Crystal  System  Functional  Remark  Energy of the segregated solute minus that of the solute on a substitutional site in bulk NiSi2 [eV]
Ni substituting for Si at the Σ5 (210)[001] symmetric tilt grain boundary in fluorite NiSi2  substituting for Si 2.3 Å from the boundary plane, one antisite atom per 1.30 nm²  r2SCAN  not checked against measurements  -0.03